HI on F-precovered Rh(111) (11.9 F/nm²), surface cell area 1.01 nm²; r²SCAN+rVV10//rev-vdW-DF2 (remark: the same calculation in rev-vdW-DF2 missed its lab check on clean surfaces; an adsorbed state may be short-lived; the slab's lower magnetic state isn't used); energy of adsorption (negative = exothermic) -0.86 eV; shift in adsorption energy vs. the clean surface (positive if weaker) 0.04 eV